| compound | space group | system | functional | E_ads(H2O, molecular) (MLIP energies and geometries) [eV] |
|---|---|---|---|---|
| hexagonal InMo3Te3 | P63/m | (10-10) surface | PET-MAD | -0.26 |
| monoclinic Zr4Pt13Au3 | C2/m | (001) surface | PET-MAD | -0.32 |
| monoclinic La2TiO5 | P21/c | (100) surface | PET-MAD | -0.78 |
| trigonal Y2CdGa3Ge | P-3m1 | (0001) surface | PET-MAD | -0.48 |